Computed values

According to r²SCAN+rVV10, a (211) slab of orthorhombic magnesium hydride (MgH2) (Pbca) has a CBM depth below vacuum (semi-local functional) of 2.87 eV and an ionisation potential from a semi-local functional of 5.44 eV.
At the r2SCAN level, cubic protactinium monocarbide (PaC) (Fm-3m) shows an enthalpy of formation of -0.6 eV atom⁻¹.
According to the study of a defect (r²SCAN, against HSE06's band edges), a Sc_Ti center in LN-type zinc metatitanate has a defect formation enthalpy at mid-gap E_F under the growth conditions most favourable to the defect of 0.21 eV.
At the r²SCAN+rVV10 level, trigonal CrPrTeO6 (P-31c) shows an enthalpy of formation of -2.4 eV atom⁻¹.
According to r2SCAN, a (010) slab of monoclinic Tc3Sc2Si4 (P21/c) has a WF of 3.7 eV.
At the r2SCAN level, rhombohedral Ga4ZnP4S (R3m) shows a ρ of 4.12 g/cm^3, an energy relative to competing phases of 15 meV/atom and a cohesive energy E_c of 3.53 eV atom⁻¹.
According to the study of adsorption in BEEF-vdW (on RPBE's structures), a (010) slab of orthorhombic GaNbGe (Cmcm) has a BEEF-vdW ensemble uncertainty in the H adsorption energy of 0.06 eV.
At the r²SCAN+rVV10 level, a (010) slab of orthorhombic CdHg2Te2Se (Cmc21) shows a surface formation energy of 0.3 J m⁻².